PtPdTe2S2 [P2/m] / r²SCAN / enthalpy of formation -0.4 eV atom⁻¹
WReO₆ [P4/mmm, no. 123], +3.6% shear strain between [001] and [100] / SevenNet-l3i5 (machine-learned potential) / E_strain 3.246 meV/atom / τ 2.069 GPa